Simulation summary

PET-MAD, by classical dynamics run on CaMg15O16 (Cmmm), temperature: 1600 finished: average linear CTE (300–1600 K, MD with a universal MLIP) = 17.3 10⁻⁶/K